DFT-PBEsol run on α-cristobalite SiO2(101) with 4.9 single silanols per nm², band of the O-H stretch of OH bonded to Sn (one mode per cell) at the reacting site after the step Sn-O-H* + HfCl4 → Sn-O-HfCl3* + HCl (earlier: SnCl4 binds at O-H and loses Cl as HCl, then H2O replaces the grafted group's Cl with OH, releasing HCl (three times)), 1.6 nm² cell (remark: not checked against measurements; the product may have lower forms; rough, from few k-points) finished: I_IR per cell (in-plane, x + y) = 110 km/mol
ωB97M-V//PBE0-D3(BJ) run on gas-phase reaction WOF4(NCMe) → WOF4 + MeCN, NCMe: acetonitrile (remark: this method missed its lab check) finished: ΔG_rxn at 298 K and 1 bar = 33 kJ/mol, ΔG_rxn at 500 K and 1 bar = 3 kJ/mol, ΔG_rxn at 700 K and 1 bar = -27 kJ/mol